Calculated properties

TaNb<sub>3</sub>Co<sub>4</sub>Ge<sub>4</sub> (P-43m) / LDA / incompressibility: 212 GPa
HfSn<sub>2</sub>GeO<sub>8</sub> (Imm2) / PET-OMat-S+D3(BJ) (machine-learned potential) / incompressibility: 194 GPa
YZrPSe (R3m) / PET-MAD-S 1.6 (machine-learned potential) / incompressibility: 91 GPa
ScGaBi<sub>2</sub>S<sub>6</sub> (Pm) / GGA-PBEsol / incompressibility: 37 GPa